Simulation summary

When D022 Pd3Ta is calculated with HSE (remark: not checked against measurements), the specific Sharvin conductance, (001) plane is 0.429 ×10¹⁵ S/m², the specific Sharvin conductance, (100) plane is 0.508 ×10¹⁵ S/m², the specific Sharvin conductance, (110) plane is 0.549 ×10¹⁵ S/m², the specific Sharvin conductance, (101) plane is 0.492 ×10¹⁵ S/m², the specific Sharvin conductance, (111) plane is 0.536 ×10¹⁵ S/m² and the average Sharvin conductance per unit area over all plane orientations is 0.498 ×10¹⁵ S/m². We ran scalar-relativistic ωB97M-V on the isolated neutral Mg–Ga diatomic system (state: lowest found, energy reference: free atoms) (remark: not checked against measurements) and found that its V(r = 1.1 Å) is 40.36 eV, its V(r = 1.2 Å) is 27.76 eV, its V(r = 1.3 Å) is 19.67 eV, its V(r = 1.4 Å) is 14.21 eV, its V(r = 1.5 Å) is 10.38 eV and its V(r = 1.6 Å) is 7.636 eV. When the isolated neutral Rb–Hf diatomic system (state: lowest found, energy reference: free atoms) is calculated with scalar-relativistic r²SCAN (remark: not checked against measurements; lacks spin-orbit coupling, which matters here), the V(r = 3 Å) is -0.242 eV. When the reaction in which HF cleaves the Hf–N bond of Hf(OH)3-NH2, a model fragment of an oxidised hafnium nitride surface, in an aqueous medium (3 additional explicit waters, etchant concentration 1 mol/L, via initial coordination of the entering group to the metal) is calculated with r²SCAN-D4/SMD//B3LYP-D4 (remark: this method missed its lab check; includes the metal's uptake of water; the metal may hold too few waters), the ΔG_RC relative to isolated reactants (T = 25 °C) is -132.0 kJ/mol, the ΔG‡(TS1) vs. separated reactants (Hf–F formation, 25 °C) is -92.6 kJ/mol, the G(intermediate) − G(separated reactants) at 25 °C (bond intact, new non-aqua ligand on the metal) is -167.2 kJ/mol, the ΔG(isolated reactants → transition state 2) for cleavage of the Hf–N bond at 25 °C is -112.6 kJ/mol and the free energy of the product complex with respect to the isolated reactants at 25 °C is -163.4 kJ/mol. We ran PBEsol + Boltzmann transport with a constant mean free path on IrSnZr (P-62c, No. 190) (DFT-r2SCAN optimised crystal structure) (remark: the same calculation in r2SCAN missed its lab check; so anisotropic that a polycrystal's value can lie far from the mean) and found that its ordinary low-field Hall coefficient R_H for B ∥ a at 295 K (negative for electrons) is -9.62 ×10⁻¹⁰ m³/C, its ordinary Hall resistivity per unit field ρ_H/B at 295 K for weak B along c (negative for electron-like conduction) is -13.6 ×10⁻¹⁰ m³/C and its direction-averaged ordinary low-field Hall coefficient R_H at 295 K (negative for electrons) is -10.9 ×10⁻¹⁰ m³/C. When SiI4 adsorbed on the clean Ru(0001) surface (coverage 0.99 per nm², reacted: split into Si (on Ru) and 4 × I (on Ru), 4 I-Si bonds opened) is calculated with r²SCAN+rVV10, the Σq_Bader over the original adsorbate atoms is -0.28 e and the ΔΦ is -0.85 eV. When dissociation of adsorbed Ir(C2H4) into Ir* and C2H4* on Ir(111) is calculated with r²SCAN+rVV10//rev-vdW-DF2 (remark: the same calculation in rev-vdW-DF2 missed its lab check), the energy barrier for the surface reaction from the adsorbed initial state is 1.11 eV. We ran r²SCAN+rVV10 on the 180° domain wall on (21-30) in wurtzite Al0.917Sc0.083N (an IDB* with a kink every 2½ cells, whose step moves those kinks, one random arrangement of 216 sites) and found that its lattice parameter a of a single domain is 3.139 Å and its unit-cell edge c of a single domain is 4.996 Å. We ran B2GP-PLYP-D3(BJ)//ωB97X-D3(BJ) on the WCl3⁺ + F + 2e⁻ channel in electron ionization of gaseous WFCl3 (remark: not checked against measurements; a ground state's spin is unsure) and found that its thermodynamic threshold (T = 0 K) is 13.24 eV. When tetragonal HfO2 in P42/nmc with Si on 12.5% of cation sites, dopants filling adjacent cation planes in sequence, normal to b of the polar phase (Hf28Si4O64 supercell, zero stress) is calculated with HSE06 on r²SCAN+rVV10 geometries (remark: not checked against measurements), the calculated band gap (counting any defect levels) is 6.00 eV. We ran HSE06 ΔSCF on r²SCAN geometries on a pair made of substitutional oxygen on the carbon site and substitutional arsenic on the silicon site in 4H-carborundum (P63mc, No. 186) (4H polytype, charge +1, on the C site with 4 Si at 1.88 to 1.90 Å and the Si site with 4 C at 1.88 to 1.89 Å, atom: O with 3 Si at 1.78 to 1.83 Å, part of the defect) (remark: such values missed their lab check) and found that its ΔE_B(O 1s) relative to O_C (q = +2) is -1.27 eV. When the gas-phase formation of Al(CH3)2Cl and SiH3Cl from AlH(CH3)2 and SiH2Cl2 via ligand exchange is calculated with transition-state theory with Eckart tunneling on ωB97M-V//ωB97X-D3(BJ) (remark: not checked against measurements; overstated, as the saddle lies below the reactants), the log10 of the bimolecular rate constant in cm³/(molecule·s) at 100 °C (high-pressure limit) is -14.5, the log10 of the bimolecular rate constant in cm³/(molecule·s) at 200 °C (high-pressure limit) is -14.5, the log10 of the bimolecular rate constant in cm³/(molecule·s) at 300 °C (high-pressure limit) is -14.5 and the log10 of the bimolecular rate constant in cm³/(molecule·s) at 400 °C (high-pressure limit) is -14.5. When the gas-phase dissociative ionization e⁻ + TaF5(C2H4) → TaF5 + C2H4⁺ + 2 e⁻ is calculated with ωB97M-V//ωB97X-D3(BJ) (remark: not checked against measurements), the thermodynamic threshold (T = 0 K) is 10.69 eV. We ran r²SCAN ΔSCF on substitutional germanium on the aluminum site in α-aluminum(III) oxide (charge -1, atom: Al with 6 O at 1.90 to 1.93 Å, 2.8 Å from the defect) (remark: such values missed their lab check, which had only other elements) and found that its Al 2p core-level binding energy shift from the defect-free crystal is -0.59 eV, its initial-state contribution to the Al 2p core-level shift relative to the perfect crystal is -0.55 eV and its final-state contribution to the Al 2p core-level shift relative to the perfect crystal is -0.04 eV. We ran RPBE on a lone Si ad-atom on W(110) (remark: the same calculation in r2SCAN+rVV10 missed its lab check on barriers) and found that its lowest hopping diffusion barrier is 0.756 eV. We ran ωB97M-V//ωB97X-D3(BJ) on the dissociative attachment process e + GeH2Cl → Cl⁻ + GeH2 in the gas phase (remark: not checked against measurements) and found that its thermodynamic threshold (T = 0 K) is -0.61 eV. When an In atom (bonded to 6 O; to 5 O without the defect; 3.81 Å from the defect) at an O vacancy holding one H (charge -1; as H on metal; the missing O was bonded to 1 In, 2 Ga and 1 Zn; nearest metals Ga at 1.3 Å, In at 1.7 Å, Zn at 2.7 Å, Ga at 3.1 Å and Zn at 3.3 Å) in amorphous In-Ga-Zn oxide (In:Ga:Zn = 2:1:3) is calculated with r²SCAN (remark: such values missed their lab check, which had only other elements; a learned potential made the glass; metals trap two of the electrons, and in HSE06 such forms are almost never as stable as charge +1), the ¹¹⁵In quadrupole coupling C_Q (eQV_zz/h) is 171 MHz and the EFG asymmetry parameter η is 0.86. When the gas-phase ion-pair formation e⁻ + BH3(py) → BH2(py)⁺ + H⁻ + e⁻ (py: pyridine) is calculated with B2GP-PLYP-D3(BJ)//ωB97X-D3(BJ) (remark: not checked against measurements), the thermodynamic threshold (T = 0 K) is 8.38 eV. When SiH4 adsorption on fluorinated rutile-phase SnO2(110) (4.7 F_t and 4.7 F_br per nm²) (coverage 0.78 per nm², reacted: split into SiH2F2 (with F2 from the surface, unbound) and H2 (unbound), 2 Si-H bonds opened and 1 H-H bond formed) is calculated with RPBE-D3//r²SCAN+rVV10 (remark: not checked against measurements; electrons probably enter the slab's conduction band, so it's sensitive to the cell and method; depends on the slab's thickness; other products may be lower), the adsorption energy of the reacted state relative to the gas-phase molecule (negative if exothermic) is -2.27 eV. When a surface Cu atom (bonded to 9 Cu, and to O of the adsorbate; 0.1 Å above the adsorbate-free surface's top heavy atom; one of 2 alike) beside intact adsorbed MoO2Cl2 on clean Cu(111) (areal coverage of 1.14 per square nanometer) is calculated with r²SCAN on r²SCAN+rVV10 geometries (remark: partly dissociated, with a bond stretched by over 18%; at best metastable, as a reacted form is lower), the net Bader charge of the copper atom in the ground state is 0.13 e and the Bader charge of Cu with the core hole (hole charge included) is 0.62 e. When the reaction GeH4(g) + Cl* → H* + GeH3Cl(g) (exchange with a surface group; the two bonds swap partners) at a surface Ge atom on Cl-covered Ge(110) (1.36 nm² cell) is calculated with rev-vdW-DF2//r²SCAN+rVV10 (remark: not checked against measurements; includes a rearrangement after desorption; includes the strain of a crowded layer), the energetic span of the reaction path, desorption included (largest rise from any state to a later one) is 1.75 eV. When the gas-phase reaction IrBr3 + NH3 → IrBr2(NH2) + HBr is calculated with ωB97M-V//PBE0-D3(BJ) (remark: not checked against measurements; unsure, as CCSD(T) disagrees; a ground state's spin is unsure), the heat of reaction at 298 K (ΔH, negative if exothermic) is 16.4 kJ/mol, the ΔG (298 K, 1 bar) is 22 kJ/mol, the ΔG (500 K, 1 bar) is 24 kJ/mol and the ΔG (700 K, 1 bar) is 25 kJ/mol. We ran r²SCAN on δ-Al3Pd2 (P-3m1, No. 164) (DFT-r2SCAN optimised crystal structure) and found that its ρ₀λ product along a (constant mean free path approximation) is 12.9 ×10⁻¹⁶ Ω m², its ρ₀λ product along c (constant mean free path approximation) is 19.6 ×10⁻¹⁶ Ω m² and its resistivity-mean free path product ρλ in the constant-λ approximation (from the orientationally averaged conductivity) is 14.6 ×10⁻¹⁶ Ω m². We ran HSE on an O vacancy near the amorphous Al2O3/β-Ga2O3(-201) interface (3.1 Å into the β-Ga2O3 from interface 2, at a site bonded to 3 Ga) (remark: one site in one model; shallow levels aren't counted) and found that its stable charge with the Fermi level at the VBM of β-Ga2O3 is 2 e and its stable charge with the Fermi level at the CBM of β-Ga2O3 is 0.00 e. We ran PBEsol on HSE06 geometries on In on Si's site next to In on Si's site in diamond cubic Si (Fd-3m) (charge -1, spin 1/2, about D3d symmetry, nucleus: Si with 3 Si at 2.33 to 2.34 Å and 1 In at 2.51 Å, 2.51 Å from the atom with the most spin, mean of 6 alike) and found that its atomic spin population (Voronoi partitioning) is 0.030 electrons. When V_O–F complex near the a-SiO2/a-InGaZnO4 interface (1.3 Å from interface 1 on the amorphous InGaZnO4 side) is calculated with HSE (remark: one site in one model; a lower structure may be missing; not checked against measurements), the binding energy E_b referenced to an isolated F atom, positive for a bound state, for the Fermi level at the valence band maximum of amorphous InGaZnO4 is 2.46 eV, the binding energy with respect to atomic F (positive = exothermic binding) at E_F = E_V + E_g/2 of amorphous InGaZnO4 is 3.77 eV and the energy required to remove the F atom to a free atom, with the Fermi level at the CBM of amorphous InGaZnO4 is 5.08 eV. We ran r²SCAN+rVV10 on Ta- and N-doped o-HfO2 (Pca2₁), Ta on 6.25% of cation sites and N on 3.12% of anion sites (zero external stress, single Hf30Ta2O62N2 SQS cell, lowest-lying free (unconstrained) switching path found, 32-f.u. cell) and found that its volume per cation site at the transition state is 32.77 Å³ and its calculated band gap (at the transition state) is 4.06 eV. We ran r²SCAN+rVV10 on Si-doped wurtzite GaN with Si on 18.8% of cation sites and charge-compensating vacancies on 6.25% of cation sites (zero external stress, random alloy modelled by one Ga36Si9N48 SQS) (remark: not checked against measurements) and found that its squared thickness-mode coupling factor k_t² is 1.9 %. When a polar o-phase (Pca21) ZrO2 (011) film with 8 layers of metal ions and vacuum on both sides (polarization along c, H2O adsorbed on both sides, 3 per side per 38 Å² surface cell) is calculated with r²SCAN+rVV10 (remark: not checked against measurements; sensitive to the arrangement of H; the k-mesh can miss a band edge), the ionization energy at the positive polar face is 4.96 eV, the ionisation energy at the polarisation's negative face is 7.02 eV, the EA (positive polar face) is 1.96 eV, the χ (P⁻ surface) is 4.02 eV and the calculated band gap (counting any surface states) is 3.00 eV. When S on P's site in zinc-blende GaP (F-43m) is calculated with HSE (remark: a less sure level; this method missed its lab check), the (+1/0) thermodynamic transition level above the valence band edge is 2.18 eV and the donor ionization energy (+1/0) is 0.08 eV. In experiments on GaP (F-43m), the defect level below the conduction band is 0.107 eV (for S, donor). In experiments on GaP (zincblende, F-43m), the defect level below the conduction band is 0.107 eV (for S, donor, P site). We ran LAK on r²SCAN geometries on a Zn atom (bonded to 4 O; 2.45 Å from the defect) at interstitial H (charge +1; as a hydroxyl; nearest metals Zn at 2.4 Å, In at 2.6 Å, Ga at 2.7 Å, In at 3.1 Å and In at 3.1 Å) in amorphous In-Ga-Zn oxide (In:Ga:Zn = 3:1:1) (remark: such values missed their lab check; a learned potential made the glass) and found that its ⁶⁷Zn quadrupole coupling C_Q (eQV_zz/h) is -27.7 MHz. When the reaction Ru(dmbd)(CO)3* → Ru(CH3C(CH2)C(CH2)CH2)(CO)3* + H* on Al-terminated RuAl(100) precovered with 14.9 Al per nm² (1.61 nm² cell, dmbd: 2,3-dimethylbutadiene) is calculated with rev-vdW-DF2 (remark: the layer is metastable; DFT didn't follow the whole path), the d(C–H) at the transition state for the bond being cleaved is 1.69 Å, the absolute value of the transition-state imaginary frequency, frozen slab is 729 cm^-1 and the Q_ads^TS (Bader, net) is -7.35 e.